{"compound": "surface-bound Ru(CH3C(O)CHC(CH2)O) on ruthenium (10-11)", "method": "r2SCAN+rVV10//rev-vdW-DF2", "remark": "the same calculation in rev-vdW-DF2 missed its lab check", "formation energy (against Ru(s), CH4(g), H2O(g) and H2(g)) [eV]": 4.56}
{"compound": "low-density amorphous InGaZnO4 (mass density 5.24 g/cm³) containing an O_i defect", "system": "at a site where it rests at charge 0 as a peroxide ion, with O bonded to Ga at 1.93 Å, In at 2.28 Å, and O bonded to Zn at 1.96 Å, In at 2.22 Å, Fermi level at the conduction band minimum, against ½O2", "method": "HSE06 (relaxed in HSE06)", "remark": "a learned potential made the glass; not checked against measurements, and a related check on crystals missed; one site in one model; a lower form of another sort isn't counted", "formation energy (charge -1) [eV]": 0.51}
{"compound": "adsorbed cyclo-CCH(O)CHCHCHCH2 on the (211) surface of rhodium", "method": "r2SCAN+rVV10//rev-vdW-DF2", "remark": "the same calculation in rev-vdW-DF2 missed its lab check; the slab's lower magnetic state isn't used", "formation energy (against H2O(g), CH4(g) and H2(g)) [eV]": 5.79}
{"compound": "atomic Mo adsorbed on Mo(321)", "method": "rev-vdW-DF2", "remark": "this method missed its lab check", "formation energy (against Mo(s)) [eV]": 0.53}